Simulation summary

| crystal | symmetry | case | method | remark | result |
|---|---|---|---|---|---|
| Ta₅Ni₆Sn₆ | P3₁ | - | r²SCAN | - | density 10.50 g/cm³; energy above competing phases 11 meV/atom; cohesive energy 5.36 eV/atom; states at Fermi level 0.29 per eV per atom |
| Rb2BeGeO4 | I-4 | - | r²SCAN | - | magnetic moment 0.00 μB/atom |
| InSe: monolayer InSe with 3 S added and 1 Se removed, structure 594dd7 | - | - | r²SCAN | - | energy from the start 0.02 eV |
| CaAgSi | Pnma | - | r²SCAN | - | density 4.71 g/cm³; energy above competing phases 52 meV/atom; cohesive energy 3.60 eV/atom; states at Fermi level 0.44 per eV per atom |
| Ba₂PtAg(100) | P2₁/m | - | r²SCAN | - | surface energy 0.59 J/m2 |
| LiAlW2O8 | C2/c | - | r²SCAN | - | magnetic moment 0.00 μB/atom |
| Au₂ZrCl₆ | I4/m | - | r2SCAN+rVV10 | - | magnetic moment 0.00 μB/atom |
| LaIrGaSnSi(001) | P4/nmm | - | r²SCAN | - | surface energy 1.00 J/m2 |
| AgSc4InS8 | F-43m | - | r²SCAN | - | density 3.54 g/cm³; energy above competing phases -11 meV/atom; cohesive energy 4.95 eV/atom |
| BiCdO₂Br | Amm2 | - | HSE06+D3 | - | magnetic moment 0.00 μB/atom |
| BaZnO₂ | P3₁21 | - | r²SCAN | - | density 5.79 g/cm³; energy above competing phases -11 meV/atom; cohesive energy 4.54 eV/atom |
| Li2HfO3 | C2/c | - | r²SCAN | - | electronic permittivity by r2SCAN 3.72 |
| Si–15% Ge alloy with boron doping of 10^18.4 cm⁻³, grown at 900 °C under a hydrogen partial pressure of 10^−4 bar and post-annealed at 900 °C | - | - | VASP (PBEsol with hybrid band edges) | an upper limit | log10 of the compensating charge per cm³ 12 |
| Ti₂InB₂ | P6̄m2 | - | r²SCAN | - | formation energy -0.80 eV/atom |
| GaSb under +1.8% strain | - | - | VASP (HSE06, coarse mesh) | - | radiative coefficient B 2.04 10⁻¹⁰ cm³/s; log10 of the direct hole Auger coefficient Cp -27.69 cm⁶/s; height of the lowest X or L valley 0.285 eV |
| SrHg2F6 | P-3m1 | metal: Mg | r²SCAN | - | reduction limit against Mg 3.63 V; capacity for Mg of the first step of reduction 89 mAh/g |